Simulation summary

crystal & space group & method & polycrystalline shear modulus in the Voigt-Reuss-Hill approximation [GPa] & modulus of elasticity (Hill average) [GPa] & single-crystal elastic constant C11 [GPa] & single-crystal elastic constant C12 [GPa] & single-crystal elastic constant C13 [GPa] & single-crystal elastic constant C33 [GPa] \\
\hline
tetragonal PdY$_5$Te$_4$ & I4/m, tetragonal & PET-MAD-S 1.6 (machine-learned potential) & 24.94 & 63.36 & 79.85 & 25.76 & 19.55 & 130.6 \\